| compound | system | functional | remark | result |
|---|---|---|---|---|
| surface reaction H2* + Br* → HBr* + H* at the Si-terminated HfSi(210) facet (axis convention b < c < a) | - | harmonic transition-state theory on RPBE//rev-vdW-DF2 | probably too high; no saddle, and the path may rise further | log10 of the forward rate constant in s⁻¹ (200 °C, per site at unit coverages) -7.1; log10 of the forward rate constant in s⁻¹ (300 °C, per site at unit coverages) -3.4; log10 of the forward rate constant in s⁻¹ (400 °C, per site at unit coverages) -0.8; log10 of the backward rate constant in s⁻¹ (300 °C, per site at unit coverages) 8.8 |
| β-ZrF4(-111) | ligand transfer F* + SOCl2 → Cl* + SOFCl, which hands Cl to a top Zr atom (originally bonded to 6 F), 1.80 nm² cell | HSE06-D3(BJ)//r2SCAN+rVV10 | r2SCAN+rVV10 missed its lab check on barriers; includes a rearrangement after desorption; the barrier may be largely the molecule's release from another site | overall barrier (largest rise from any state to a later one, desorption included) 1.59 eV |
| polar orthorhombic (Pca2_1) HfO2, Sr on 3.12% of cation sites, compensating O vacancies on 1.56% of O sites, uncompensated O vacancies on 1.56% of O sites | stress-free, one quasi-random Hf31SrO62 cell, uniform polarization reversal with the polar and spacer layers swapping roles | r2SCAN | not checked against measurements; another path to the same state is lower | switching barrier 78.5 meV per formula unit |
| I-terminated Si(100)-(2×1) (one I per dimer atom) | etch step (*Si)2(*SiI)SiI + H2O(g) → (*Si)2SiI(OH) + *SiHI (H2O breaking the Si-Si dimer bond), 1.18 nm² cell | HSE06-D3(BJ)//r2SCAN+rVV10 | r2SCAN+rVV10 missed its lab check on barriers; a higher saddle may lie on the way; a lower path may exist; includes the strain of a crowded layer | activation barrier (from the adsorbed state) 2.38 eV; transition-state energy (relative to the separated reactants) 2.19 eV; reverse barrier 1.48 eV |
| monoclinic ZrO2 | substitutional Cr on the Zr site, charge +1, spin 1/2, about C1 symmetry, nucleus: O with 1 Cr at 1.62 Å and 2 Zr at 2.43 to 2.58 Å, 1.62 Å from the atom with the most spin | DD-PBE0 on HSE06 geometries | - | isotropic ¹⁷O hyperfine coupling a 11.3 MHz; axial ¹⁷O hyperfine coupling b (A∥ = a + 2b) -7.11 MHz; quadrupole coupling eQVzz/h of ¹⁷O 0.98 MHz; net spin on the atom (in its Voronoi cell) -0.147 electrons |
| first reaction intermediate in the hydrolytic scission of the Si–Ge linkage of Si(GeH3)(OH)F–GeH3 (modelling SiGe) by H2O in water | 3 further explicit waters, in pure water, associative path; at this point: adduct | ωB97M-V/SMD//B3LYP-D4 | - | Si-Ge Wiberg bond order (bond to the leaving group) 0.88; intrinsic atomic orbital charge on the central Si 1.23 e; intrinsic atomic orbital charge on the leaving Ge 0.14 e |
| In on Hf's site near the interface of amorphous HfO2 on amorphous In3GaZn2O8 | 5.6 Å into the amorphous HfO2 from interface 2, at a site bonded to 6 O | HSE06 | one site in one model; a metastable level; involves a charge at which the stack's own anions bond to each other; this method missed its lab check | transition level above valence band of amorphous In3GaZn2O8 (+1/0) 1.52 eV; transition level below conduction band of amorphous In3GaZn2O8 (+1/0) 0.75 eV; transition level above valence band of amorphous HfO2 (+1/0) 1.42 eV; transition level below conduction band of amorphous HfO2 (+1/0) 4.13 eV |
| α-cristobalite SiO2(101) with 4.9 single silanols per nm² | etch step (*NH)2(*O)SiF + HF(g) + H2O(g) → (*NH)2SiF2 + *OH + H2O(g) (HF breaking the Si-O back bond, with H2O as the proton's relay; NH in place of two of the site's O neighbours), 1.63 nm² cell | HSE06-D3(BJ)//r2SCAN+rVV10 with a ωB97M-V cluster correction | r2SCAN+rVV10 missed its lab check on barriers; a lower path may exist | activation barrier (from the adsorbed state) 1.94 eV; transition-state energy (relative to the separated reactants) 0.76 eV; reverse barrier (from the adsorbed products) 1.47 eV |
| Zn2SnO4 (P4122) with 3.12% of the O sites occupied by F (1.5×10²¹ cm⁻³) | periodic array of neutral dopants, site beside 3 Zn and 1 Sn, at the undoped r2SCAN lattice, site symmetry 1, no spin-orbit coupling | LAK on r2SCAN geometries | not checked against measurements; another form is close in energy, and other methods may prefer it | Fermi level above the conduction band edge (undoped host with as many electrons in rigid bands) 1.361 eV; density of states at the Fermi level (undoped host with as many electrons in rigid bands) 2.2e+21 per eV per cm³ |
| a bilayer of WSSe (Se-W-S from the bottom) on WSSe (S-W-Se from the bottom) in AbA AbA stacking | at -4% biaxial strain, sites lettered from the bottom, anions in capitals | HSE06-D3(BJ) on r2SCAN+rVV10 geometries | not checked against measurements; sensitive to the layer spacing, which this method didn't relax | energy relative to AbA BcB stacking 115.77 meV per unit cell |
| ordered In0.5Ga0.5As | primary Ga recoil, CuAu-ordered zinc blende structure, bonded to 4 As, 144-atom cell at 0 K, kicked along [0.32 -1 -0.62], 23° from pointing at a bonded neighbour, on a line that passes 1.0 Å from the As atom 2.3 Å ahead, one trajectory after a recoil of 24.8 eV | r2SCAN molecular dynamics | - | time of the highest potential energy 179.2 fs; distance of the struck atom from its site (at the highest potential energy) 3.54 Å; closest As-As approach in the cell 2.09 Å; closest As-Ga approach in the cell 1.64 Å; closest As-In approach in the cell 2.17 Å; closest Ga-Ga approach in the cell 2.23 Å |
| amorphous In-Zn oxide (In:Zn = 1:3) | Zn atom (bonded to 4 O; 3.03 Å from the defect) at an O vacancy holding one H (charge -1; as H on metal; the missing O was bonded to 1 In and 3 Zn; nearest metals Zn at 1.9 Å, Zn at 2.1 Å, Zn at 2.1 Å, In at 2.2 Å and Zn at 3.1 Å) | r2SCAN | such values missed their lab check; a learned potential made the glass; it may ionize in a larger cell; metals trap two of the electrons, and in HSE06 such forms are almost never as stable as charge +1 | quadrupole coupling C_Q of ⁶⁷Zn 37.6 MHz; field-gradient asymmetry η 0.27 |
| amorphous InZnO_x (In/Zn = 1/2) | H atom (neighbours Zn at 1.78 Å (which has 3 O), In at 1.86 Å (3 O); nearest O at 2.53 and 2.60 Å) at an O vacancy with two H 4.1 and 4.2 Å away (charge 0; as two H on metals; the missing O was bonded to 4 In; the metals nearest to the vacant site are In at 2.3 Å, In at 2.6 Å, In at 2.6 Å, In at 2.8 Å and Zn at 3.0 Å) | r2SCAN | such values missed their lab check, which had only other elements; a learned potential made the glass | quadrupole coupling C_Q of ²H 0.043 MHz; field-gradient asymmetry η 0.76 |
| amorphous HfO2 surface with F at an areal density of 6.7 atoms/nm² | surface Hf atom (bonded to 5 O and F, and to F of the adsorbate; 3.2 Å below the adsorbate-free surface's top heavy atom; one of 2 alike) beside reacted XeF2 (split into Xe (with no bond to the surface) and 2 × F (on Hf)), coverage 0.84 per nm² | PBEsol ΔSCF on r2SCAN+rVV10 geometries | its lab check passed, but had no case like this; one small patch, and a learned potential made the glass; the surface is metastable, as it has a lower form; its calibration, in a metal, may not carry over; other products may be lower; less sure for a transition metal in a compound | core-level Hf 4f7/2 binding energy (from the vacuum level of the adsorbate-free surface, calibrated to one measured line) 21.94 eV |
| the gas-phase ion-pair formation e⁻ + SiCl2(NMe2)2 → SiCl2(NMe2)⁻ + NMe2⁺ (rearranged) + e⁻ | - | r2SCAN-D4//ωB97X-D3(BJ) | not checked against measurements | thermochemical threshold energy at 0 K 7.72 eV |
| Se on Si's site near the interface of pseudomorphic Si0.75Ge0.25 on Si(001) | 2.0 Å into the Si from interface 1, at a site bonded to 4 Si | HSE06 | one site in one model; this method missed its lab check | vertical level above valence band of Si0.75Ge0.25 (charge +2 to +1) 0.31 eV; relaxation energy after the vertical transition (charge +2 to +1) 0.03 eV; vertical level above valence band of Si0.75Ge0.25 (charge +1 to +2) 0.25 eV; relaxation energy after the vertical transition (charge +1 to +2) 0.03 eV; mass-weighted displacement ΔQ between the charge states (+2/+1) 0.6 amu^½ Å |